formula, space group, system, functional, remark, result
Ta3Te, No. 223, -, DFT (PBEsol), -, volume 18.0 Å³/atom
CrWB8, No. 10, 1/1 SL, DFT (LDA), -, calculated VBM–CBM gap 0.00 eV
SbGaSe2Te, R3m, -, rev-vdW-DF2, doubtful: the gap is so narrow that the bands may be inverted, m_e* 0.36 m0
tetragonal NbRu, -, -, PBEsol+DMFT, -, maximum long-time d-shell magnetic moment in the paramagnetic phase 0.130 μ_B; largest instantaneous d-electron local moment 1.722 μ_B; effective mass enhancement 1.164
YbPdSb, No. 216, -, WC, -, calculated VBM–CBM gap 0.00 eV
HfTiZnN, No. 10, 1/1 SL, SCAN, -, calculated VBM–CBM gap 0.00 eV
CoCu2Ni2, No. 107, -, hybrid DFT (HSE06), -, calculated VBM–CBM gap 0.00 eV
TiVB2, No. 26, 2/2 SL, DFT (r2SCAN), -, volume 9.8 Å³/atom
Zr3GaN, Cmcm, -, DFT (PBEsol), -, electronic DOS in a window of about ±0.4 eV centered on the Fermi energy 0.604 states/eV per atom
AgCuCoSn, Pmmm, -, HISS, -, electronic DOS in a window of about ±0.4 eV centered on the Fermi energy 0.350 states/eV per atom
Sr2In2Sn3, C2/m, -, SevenNet-l3i5 (machine-learned potential), -, volume 31.0 Å³/atom
Ag2SiTeSe2, No. 36, -, DFT (r2SCAN), -, median optical transition energy 4.331 eV
Hf2Zr2CuZnGa2, No. 160, 4/4 SL, DFT (r2SCAN), -, formation enthalpy -0.35 eV/atom
Mo2W2Ir2PtAg, Pmm2, 1 + 1 superlattice, DFT (r2SCAN), -, formation enthalpy -0.07 eV/atom
NbAsP, No. 13, 2/2 SL, LAK, doubtful: it includes the strain energy of another functional's geometry, formation enthalpy -0.57 eV/atom
PdCuSe4, P2/m, -, DFT (r2SCAN), -, volume 21.6 Å³/atom
Ta2Ti2WRu3, P4/mmm, 4 + 4 superlattice, OFR2, -, volume 15.3 Å³/atom
TiGeO4, No. 4, 4/4 SL, DFT (r2SCAN), -, calculated VBM–CBM gap 4.33 eV
tetragonal perovskite potassium niobate, -, -, hybrid DFT (HSE06), -, median optical transition energy 8.697 eV
Hf2Ru2SiGe, P-6m2, 2 + 2 superlattice, r²SCAN+SOC, -, volume 16.2 Å³/atom
Mg4Ru2CuAg, No. 123, 2/2 SL, HSE12s, -, calculated VBM–CBM gap 0.00 eV
CsCl-type HfRu, -, -, PBEsol+DMFT, -, maximum long-time d-shell magnetic moment in the paramagnetic phase 0.034 μ_B; largest instantaneous d-electron local moment 1.452 μ_B; effective mass enhancement 1.051
CrMoP2, No. 164, 3/3 SL, hybrid DFT (HSE06), -, calculated VBM–CBM gap 0.00 eV
Fe2CoPdNi4, No. 123, 1/1 SL, WC, -, electronic DOS in a window of about ±0.4 eV centered on the Fermi energy 0.838 states/eV per atom; spin polarisation of the electronic states near the Fermi level -55.25 %; highest spin magnetic moment among all atomic sites 2.855 μ_B
NiAs-type IrSn, P63/mmc, -, RPA@r²SCAN, -, formation enthalpy -0.29 eV/atom
Pd2AgSn, No. 225, -, DFT (r2SCAN), -, electronic DOS in a window of about ±0.4 eV centered on the Fermi energy 0.371 states/eV per atom
Ti3V3MoFe, No. 148, 2/2 SL, hybrid DFT (HSE06), -, calculated VBM–CBM gap 0.00 eV
Ag2ZnCdInGa, Pm, 1 + 1 superlattice, DFT (LDA), -, calculated VBM–CBM gap 0.00 eV
LaCuHg2, Cmcm, -, HISS, -, calculated VBM–CBM gap 0.00 eV
BSe (boron monoselenide), -, "sheet, two monolayers stacked with a 180° twist, selenium above boron", DFT (LDA), -, E_vac − E_CBM 3.55 eV
Sc4Cu2ZnAl, R-3m, -, HISS, -, electronic DOS in a window of about ±0.4 eV centered on the Fermi energy 0.476 states/eV per atom
ordered Mo0.5W0.5N, No. 187, 1/1 SL, DFT (r2SCAN), -, volume 10.2 Å³/atom